Compound & Symmetry & Theory & net spin moment [μ_B/atom] \\
\hline
FeP2O7 & P21 & r2SCAN+U & 0.00 \\